First-principles data

1. Au1 Cl1 Li2 (Fm-3m): DFT (PBEsol) lowest q = 0 optical phonon frequency ν_opt (minus sign if imaginary) 14.38 cm⁻¹, birefringence n_∥ − n_⊥ relative to the optic axis 0.000
2. Ag1 Cl6 Na2 Sc1 (R-3): BEEF-vdW volume per atom 25.6 Å³ per atom
3. BeAg2SnO4 (I-4): DFT (r2SCAN) calculated smallest direct gap 0.521 eV
4. Al5 As1 Sb4 (R3m), [0001], [11-20] shear strain component = +0.75%: hybrid DFT (HSE06) lowest q = 0 optical phonon frequency ν_opt (minus sign if imaginary) 40.96 cm⁻¹
5. Cu1 In1 Mg1 (F-43m): PET-OMat-S (machine-learned potential) lowest q = 0 optical phonon frequency ν_opt (minus sign if imaginary) 143.5 cm⁻¹
6. Au2 S3 Sc2 Se1 (Cm): DFT (PBEsol) electron band mass 0.90 mₑ
7. Ca4 O5 Zn1 (I4), [001], [110] shear strain component = +3.6%: DFT (r2SCAN) lowest q = 0 optical phonon frequency ν_opt (minus sign if imaginary) 100.9 cm⁻¹
8. In1 O4 Sc1 Zr2 (Cmmm): rMS-RPBEl volume per atom 13.5 Å³ per atom